Simulation summary

1. ThMn2Co3 [P6/mmm], (21-30) surface: r²SCAN WF 3.41 eV
2. Fe2Mo Laves phase, (10-10) surface: r²SCAN WF 4.30 eV
3. TiCo2Ge [No. 225], (331) surface: r²SCAN WF 3.90 eV
4. TaMgN2 [No. 141], (001) surface: r²SCAN WF 2.63 eV
5. ScRuZn2 [Fm-3m], (111) surface: r²SCAN WF 3.36 eV
6. Mo2Ta2C3 [No. 12], (101) surface: r²SCAN WF 3.87 eV
7. Ti4HfN [No. 15], (111) surface: GGA-PBEsol WF 3.75 eV
8. dihafnium silicide (Hf2Si) [No. 140], (332) surface: r²SCAN WF 4.08 eV
9. Ba2S [No. 129], (111) surface: r²SCAN WF 2.15 eV
10. PbTi3C2 [No. 194], (0001) surface: r²SCAN WF 4.64 eV
11. CoErC [No. 131], (102) surface: r²SCAN WF 3.64 eV
12. Ti2P [No. 62], (101) surface: r²SCAN WF 4.02 eV